Simulation summary

| formula | system | theory | remark | result |
|---|---|---|---|---|
| lanthanum and tungsten co-doped ZrO<sub>2</sub>, monoclinic P21/c polymorph, 6.25% and 3.12% of cation sites respectively | cell and ions relaxed to zero stress, single Zr<sub>29</sub>La<sub>2</sub>WO<sub>64</sub> SQS cell | r2SCAN+rVV10 | - | crystallographic density 6.020 g/cm3; effective phonon frequency of the polar modes 331 cm-1 |
| slab model of the monoclinic ZrO<sub>2</sub> (011) surface (P21/c, free-standing, 8 cation layers) | 3 O replaced by NH on each surface per 38 Å² cell | HSE06 on r2SCAN+rVV10 geometries | not checked against measurements; sensitive to the arrangement of H; the k-mesh can miss a band edge | energy from the valence band maximum to the vacuum level (average of both surfaces) 5.88 eV; EA (average of both surfaces) 1.23 eV; calculated energy band gap (counting any surface states) 4.65 eV |